{"formula": "zinc-blende titanium(IV) carbide", "sg": "F-43m", "case": "(110) surface, 5.0 Å thin film", "xc": "DFT-PBEsol", "mean nearest-neighbor separation [Å]": 1.971, "slab thickness between the outermost nuclei [Å]": 3.182, "shortest nearest-neighbor distance [Å]": 1.964}
{"formula": "CaBGeP", "case": "(100) film, about 8 Å thick (on the ordered crystal's own axes), with Pb for the outermost Ge", "xc": "DFT-PBEsol", "remark": "doubtful", "mean density of states in a window of roughly ±0.2 eV centred on E_F [states/eV per atom]": 0.504}
{"formula": "orthorhombic TaNi3", "case": "(100) surface, 8.5 Å thin film", "xc": "DFT-PBEsol", "remark": "doubtful: it includes the strain energy of another functional's geometry", "surface formation energy [J/m²]": 2.82}
{"formula": "tetragonal ordered CdS0.5Se0.5", "sg": "P4/nmm", "case": "As-on-S substitution (AsS), on 1 of 8 sublattice sites", "xc": "DFT (LDA)", "mean density of states in a window of roughly ±0.4 eV centred on E_F [states/eV per atom]": 0.302}